Simulation summary

formula & system & functional & remark & ⁷¹Ga quadrupolar coupling constant C_Q [MHz] \\
\hline
amorphous InGaZnO4 of low density (5.24 g/cm³) & Ga atom (bonded to 4 O; 2.96 Å from the defect) at an O vacancy holding two H (charge 0; as two H on metals; the missing O was bonded to 2 Ga and 1 Zn; nearest metals Ga at 1.9 Å, Zn at 2.1 Å, Ga at 2.2 Å, In at 3.4 Å and Ga at 3.7 Å) & LAK on r2SCAN geometries & such values missed their lab check; a learned potential made the glass & -18.1 \\